Computed values

heavily tin-doped GaAs (F-43m, 1.4×10²¹ dopant atoms/cm³ on 6.25% of the gallium sites), periodic array of neutral dopants, at the undoped r2SCAN lattice, no spin-orbit coupling; DFT-r2SCAN (remark: the same calculation in HSE06 missed its lab check; the sampled k-points may miss some valleys); electron conductivity effective mass: 0.237 mₑ; unscreened plasma frequency: 2.83 eV
the gas-phase ligand exchange WOCl4 + AlH(CH3)2 → WH(O)Cl3 + Al(CH3)2Cl; CCSD(T)//ωB97X-D3(BJ) (remark: not checked against measurements); ΔH_rxn at 298 K: -97.4 kJ mol⁻¹
a-Si3N4 with an areal density of 4.3 per nm² for NH2 and 4.3 per nm² for NH, benzaldehyde adsorbed, 1.16 nm² cell; transition-state theory on optB88-vdW//r2SCAN+rVV10 (remark: not checked against measurements; one patch of a glass that a learned potential made; the slab has a lower form); Arrhenius activation energy of molecular desorption at 250 °C: 0.77 eV; log10 of the rate constant for non-dissociative desorption in s⁻¹ at 150 °C: 8.0; log10 of the rate constant for non-dissociative desorption in s⁻¹ at 250 °C: 9.8; log10 of the rate constant for non-dissociative desorption in s⁻¹ at 350 °C: 11.0; log10 of the rate constant for non-dissociative desorption in s⁻¹ at 450 °C: 11.8
gas-phase reaction ZrCp(NMe2)3 + HF → ZrCpF(NMe2)2 + HNMe2; transition-state theory on r2SCAN-D4//PBE0-D3(BJ) (remark: not checked against measurements; the reactants first form a complex; the barrier from the reactants' complex may be much higher); log10 k_eff (s⁻¹) per molecule at 100 Pa co-reactant pressure and 400 °C: 6.5
wz-Al0.67Sc0.33N:Zn,Si with 2.08% Zn and 2.08% Si as percentages of all cation sites, stress-free, one quasi-random Al30Sc16SiZnN48 cell; DFT-HSE06 (remark: the same calculation in r2SCAN+rVV10 missed its lab check); high-frequency dielectric constant perpendicular to the c axis: 4.76; ε∞ parallel to c: 5.00
the gas-phase dissociative electron attachment e⁻ + SiMe2(CF3) → SiMe(CF3) + CH3⁻; B2GP-PLYP-D3(BJ)//ωB97X-D3(BJ) (remark: not checked against measurements); thermodynamic threshold energy at 0 K: 2.76 eV
reaction Ru(cymene)(chd)* → Ru(cyclo[C(CH(CH3)2)CHCHC(CH2)CHCH])(chd)* + H* on Ru(0001) precovered with 3.8 NH per nm², 1.59 nm² cell, chd: 1,3-cyclohexadiene, cymene: p-cymene; harmonic transition-state theory on rev-vdW-DF2 (remark: this method missed its lab check on clean surfaces' barriers; any barrier to entering the layer is left out; may be too fast, as any rise to the separated fragments isn't counted); log10 of the reactive sticking probability at 300 °C, assuming no blocking by the layer: 0.0
gaseous OBr2, name: oxygen dibromide; ωB97M-V without VV10//ωB97X-D3(BJ); μ_tot: 0.91 D
gaseous AsO2F, name: fluorodioxoarsenic; ωB97M-V//ωB97X-D3(BJ) (remark: not checked against measurements; spin-contaminated); anion vertical detachment energy: 4.06 eV
the reaction SiH3CH3* → CH3* + SiH3* on Si-terminated ZrSi2(021) (axes c < a < b); harmonic transition-state theory on rev-vdW-DF2 (remark: this method missed its lab check on barriers); log₁₀ of the forward rate constant kf (s⁻¹) at 200 °C: 1.0; log₁₀ of the forward rate constant kf (s⁻¹) at 300 °C: 2.8; log₁₀ of the forward rate constant kf (s⁻¹) at 400 °C: 4.1; log10 of the reverse rate coefficient in s⁻¹ per surface site at 300 °C, for unit coverages of the reacting species: -7.4; reactive sticking coefficient at 300 °C (log10): -8.9
gaseous RhI4⁻, anion of: rhodium tetraiodide; ωB97M-V//ωB97X-D3(BJ) (remark: a ground state's spin is unsure); spin degeneracy of the electronic ground state: 1
bixbyite indium sesquioxide, Zr incorporated on the In sublattice (Zr_In), C2-symmetric In site, charge +1, no free-carrier scattering, 1e20 defects/cm³; HSE06 (partly with r2SCAN force constants) + T-matrix and Boltzmann transport (remark: the same calculation in r2SCAN missed its lab check on dopants that give free carriers; the defect's scattering is probably a little low); avg. phonon-defect scattering rate (ΔIFC only, f = 0.5 THz): 0.0025 ns⁻¹; avg. phonon-defect scattering rate (ΔIFC only, f = 1 THz): 0.046 ns⁻¹; avg. phonon-defect scattering rate (ΔIFC only, f = 1.5 THz): 0.27 ns⁻¹; avg. phonon-defect scattering rate (ΔIFC only, f = 2 THz): 1.0 ns⁻¹; avg. phonon-defect scattering rate (ΔIFC only, f = 3 THz): 9.8 ns⁻¹; avg. phonon-defect scattering rate (ΔIFC only, f = 4 THz): 15 ns⁻¹